Simulation summary

SevenNet-0+D3(BJ) (machine-learned potential) run on LiH2I in P2_1/m, no. 11 (remark: doubtful; without LO-TO splitting) finished: highest phonon wavenumber at q = 0 (without LO–TO splitting) = 4319 cm^-1
PET-OMAD-S (machine-learned potential) run on Al2BSb3 in I-4m2, no. 119 finished: bulk modulus = 62 GPa
DFT-HSE06 run on Ag2CdSiSeTe3 in Cm, no. 8, -3.6% biaxial strain in the (100) plane finished: atomic volume = 28.9 Å3/atom
DFT-PBEsol run on RbKSe in P4/nmm, no. 129 finished: single-crystal elastic constant C13 = 12.37 GPa, single-crystal elastic constant C33 = 32.14 GPa, single-crystal elastic constant C44 = 6.69 GPa, polycrystalline Poisson's ratio ν (Hill average) = 0.296, polycrystalline longitudinal sound velocity = 2.873 km/s, isotropic aggregate VS = 1.545 km/s